Simulation summary

| Formula | System | Functional | Remark | Result |
|---|---|---|---|---|
| β-Si$_3$N$_4$(0001) covered with NH$_2$ (6.0 nm⁻²) and NH (6.0 nm⁻²) | band of the rock of NH2 bonded to Si (4 modes per cell) at the reacting site after the step Mo(CO)6 → Mo(CO)5* + CO, simulation cell of 1.5 nm² | r²SCAN+rVV10 | such values missed their lab check in r2SCAN+rVV10; the product may have lower forms | intensity-weighted centroid of the harmonic frequencies 870 cm^-1; harmonic wavenumber after deuteration (H → D) 711 cm^-1 |
| α-cristobalite SiO$_2$(101) surface with 4.9 single silanol groups per nm² | band of the antisymmetric Hf-O stretch of O bonded to C and Hf (one mode per cell) at the reacting site after the step O-Hf(OMe)3* → O-HfH(OMe)2* + H2C=O (earlier: Hf(OMe)4 monomer binds at O-H and loses OMe as MeOH), simulation cell of 1.6 nm² | DFT (PBEsol) | such values missed their lab check in r2SCAN+rVV10; another conformer than in r2SCAN+rVV10; the product may have lower forms; less sure, as it couples to atoms that were held | harmonic frequency ω 454 cm^-1 |
| Ru(0001) surface with a (2×2) overlayer of O in hcp hollows at 0.25 ML coverage | band of the C-C stretch of CH bonded to two C and Pt (mixed with the bend of CH bonded to two C and Pt; antisymmetric deformation of CH3 bonded to Pt; the highest in wavenumber of 4 such; one mode per cell) at the reacting site after the step Pt(MeCp)Me3 → C9H15Pt* + H* (Pt(MeCp)Me3 dissociates at a C-H bond of the ring's methyl), simulation cell of 1.0 nm² | r²SCAN+rVV10 | such values missed their lab check in r2SCAN+rVV10; the product may have lower forms | harmonic frequency ω 1446 cm^-1; harmonic wavenumber after deuteration (H → D) 1370 cm^-1 |
| bare amorphous InGaZnO4 | band of the antisymmetric C-H stretch of CH3 bonded to Ga (2 modes per cell) at the reacting site after the step AlMe2* → AlMe* + Me* (earlier: AlMe3 monomer dissociates at its bond to Me), 1.2 nm² cell | DFT (PBEsol) | such values missed their lab check in r2SCAN+rVV10; one small patch, and a learned potential made the glass; the product may have lower forms | intensity-weighted centroid of the harmonic frequencies 3063 cm^-1 |
| hydroxyl-terminated monoclinic HfO$_2$($\bar{1}$11) with 2.3 terminal and 2.3 bridged OH per nm² | band of the skeletal bend at Mo bonded to five F and two O (mixed with the skeletal bend at Hf bonded to F and six O; the higher in wavenumber of 2 such; one mode per cell) at the reacting site after the step O-H* + MoF6 → O-MoF5* + HF, simulation cell of 1.3 nm² | DFT (PBEsol) | such values missed their lab check in r2SCAN+rVV10; other bonds also changed, which the equation doesn't show; the product may have lower forms; less sure, as it couples to atoms that were held | harmonic frequency ω 361 cm^-1 |
| otherwise H-covered Si(001)-2×1 | band of the twist of GeH2 bonded to two Ge (one mode per cell) at the reacting site after the step Ge2H6(g) → Ge2H5* + H* (at the two atoms of one dimer (bare Ge and bare Ge)), 2.4 nm² cell | r²SCAN+rVV10 | the product may have lower forms | harmonic frequency ω 626 cm^-1; harmonic wavenumber after deuteration (H → D) 448 cm^-1 |